Simulation summary

monoclinic Ga3AlO6 (Cm) (-0.5% biaxial strain in the (010) plane) was studied in DFT (PBEsol), where its length of lattice vector a equals 12.09 Å, its b-axis length equals 3.015 Å, its cell parameter along the c axis equals 5.746 Å, its theoretical density equals 5.429 g/cm3, its mean distance to the closest neighbouring atom equals 1.852 Å and its shortest bond length from O to its first coordination sphere equals 1.828 Å.

Within rev-vdW-DF2, rhombohedral ReSSe (R3m) is found to have a mean density of states in a window of roughly ±0.2 eV centred on EF of 0.726 states/eV per atom and an average band velocity magnitude at EF of 3.341 10⁵ m/s.

Within PBE+D3(BJ), monoclinic GeSiO4 (P2/c) (-1% biaxial strain in the (001) plane) is found to have a calculated bandgap energy of 2.9 eV.

Within DFT (PBEsol), tetragonal Nb2Cr2CN (P4mm) (-2.25% biaxial strain in the (001) plane) is found to have a mean atomic volume of 11 Å3/atom.